[TPSS] HRhS₂ (Pmn2₁, No. 31), sheet, 2L: EA = 4.73 eV
[PBEsol] SiO2 (P1), Sn substituting for Si (site 1 of 4), 1 in 16: substitution energy = 4.80 eV